Q: What does DFT (PBEsol) give for CuCNS [#186] (under +1.12% shear between [0001] and [11-20])?
A: The hole mass (harmonic mean over directions) is 0.718 m_e, the energy relative to the unstrained cell is 0.054 meV/atom and the shear stress is 0.102 GPa.